A 2D sheet of Pt2ZrSe5Te (Cm) (1 layer thick) was studied in rVV10, where its electron effective mass equals 0.46 m₀.

A 2D sheet of Ga4In2Te3S3 (Cm) (1 layer thick) was studied in HSE06+D3(BJ), where its electron effective mass equals 0.28 m₀.

CsHg2GaTe4 (I222) was studied in GGA-PBEsol, where its electron effective mass equals 0.21 m₀.

Mg2HgS2Te (P3m1) was studied in r²SCAN, where its electron effective mass equals 0.14 m₀.

A sheet of MgVI4 (P2/m) (1 layer) was studied in rVV10, where its electron effective mass equals 0.99 m₀.

Within r²SCAN, SnGeBi4Te8 (P2/m) is found to have an electron effective mass of 0.15 m₀.

Within r2SCAN+D3(BJ)-ATM, Zn2Cd3Te5 (I-4m2) is found to have an electron effective mass of 0.10 m₀.

In experiments on InS (orthorhombic, Pnnm), the electron mass is 0.4 m_e. InS (indium monosulfide) (R-3m) was studied in HSE06+D3, where its electron effective mass equals 0.20 m₀.

Within HISS+SOC, Hg2MgSeTe2 (Cm) is found to have an electron effective mass of 0.08 m₀.

Within r²SCAN, Pd2CaSrO6 (Amm2) is found to have an electron effective mass of 1.17 m₀.

AgLi2AsS4 (I-42m) was studied in vdW-DF-C09, where its electron effective mass equals 0.48 m₀.

TiBaP2O8 (P-3) was studied in GGA-PBEsol (remark: doubtful), where its electron effective mass equals 3.11 m₀.